At the LAK on r2SCAN geometries level, an O atom (bonded to 4 In; to 3 In without the defect; 3.15 Å from the defect) at an O vacancy (charge +2; the missing O was bonded to 3 In; nearest metals In at 2.3 Å, In at 2.4 Å, In at 2.8 Å, In at 3.6 Å and In at 3.6 Å) in amorphous In-Ga-Zn-O (In:Ga:Zn = 4:1:1) (remark: such values missed their lab check; a learned potential made the glass; includes a lasting rearrangement of the glass; the sign means little, as η is near 1) shows an oxygen-17 quadrupolar coupling C_Q of -2.59 MHz.